compound	system	theory	remark	number of broken back bonds in the cell
a rearranged form of bare C54-TiSi2(001), after adsorbing 30.6 F per nm²	1.57 nm² cell	r2SCAN+rVV10	a rebuilt layer, which a real surface needn't reach	55
initially bare GaAs(110), after adsorbing 4.4 O per nm²	1.35 nm² cell	r2SCAN+rVV10	a rebuilt layer, which a real surface needn't reach	6
α-quartz SiO2(10-10) with 7.6 vicinal silanols per nm², after adsorbing 6.1 HCl per nm²	surface unit cell of 1.31 nm²	r2SCAN+rVV10	-	0
fluorinated anatase TiO2(001), with 4.7 terminal F per nm², after adsorbing 1.6 HF per nm²	1.28 nm² cell	r2SCAN+rVV10	a rebuilt layer, which a real surface needn't reach	1